* Cs2CaClI3 [Immm]: HSE06 computed band gap 5.05 eV
* Sc3Cu4 [#139], biaxially strained by +0.8% in the (001) plane: HSE06 computed band gap 0.00 eV
* NiAs-type magnesium sulfide: GW (G0W0@PBE) computed band gap 4.94 eV
* Al2CF2 [R-3m]: HSE06+D3(BJ) computed band gap 2.13 eV